First-principles data

crystal	case	method	remark	result
the gas-phase dissociative ionization e⁻ + ZrCpCl3 → ZrCl3 + Cp⁺ + 2 e⁻	-	PBE0-D3(BJ)//ωB97X-D3(BJ)	not checked against measurements	thermochemical threshold energy at 0 K 12.42 eV
gas-phase dissociative electron attachment e⁻ + Ge(vinyl) → Ge + C2H3⁻	-	r2SCAN-D4//ωB97X-D3(BJ)	not checked against measurements; an atom's spin-orbit lowering may be too small	thermochemical threshold energy at 0 K 2.47 eV
gaseous GaBrI	name: bromoiodogallium	ωB97X-D3(BJ)	-	zero-point energy 0.038 eV
CHCHCHCHCH(ads) → CHCHCH(ads) + C2H2(ads) on CoSi2(111) with Si termination	-	rev-vdW-DF2	not checked against measurements	reaction energy (each species adsorbed separately) -0.11 eV
dissociative electron attachment to gas-phase CHClBr yielding Br⁻ and CHCl	-	B2GP-PLYP-D3(BJ)//ωB97X-D3(BJ)	not checked against measurements; a ground state's spin is unsure	thermochemical threshold energy at 0 K -0.23 eV
wurtzite Al0.67Sc0.33N alloyed with Mg and Si at 8.33% and 8.33% of the cation sites, respectively	cell and ions relaxed to zero stress, single Al24Sc16Si4Mg4N48 SQS cell	r2SCAN+rVV10	-	mean Born effective charge of Mg (perpendicular to c) 1.86 e; mean Born effective charge of Mg (along c) 2.02 e; mean Born effective charge of N (perpendicular to c) -2.75 e; mean Born effective charge of N (along c) -2.91 e
surface of dried amorphous SiO2, with exposed Si atoms under strain and 1.4 free OH per square nanometre	Cl atom (bonded to Si of the surface) of reacted AlCl3 (split into AlCl2 (on O) and Cl (on Si)), coverage = 0.69/nm2	r2SCAN ΔSCF on r2SCAN+rVV10 geometries	its lab check passed, but had no case like this; one small patch, and a learned potential made the glass; the surface is metastable, as it has a lower form; other products may be lower	core-level Cl 2p3/2 binding energy (from the vacuum level of the adsorbate-free surface, calibrated to one measured line) 205.76 eV
Si3H8/Si-terminated TaSi2(10-12) with an Cl precoverage of 9.2 nm⁻²	supercell area of 1.53 nm²	rev-vdW-DF2	this method missed its lab check on clean surfaces; the surface itself rearranges; it may split as it lands; an adsorbed state may be short-lived; may include a further rebuilding of the surface; the layer is metastable; it binds differently on the clean surface	change in adsorption energy from the clean surface (positive if weaker) 0.76 eV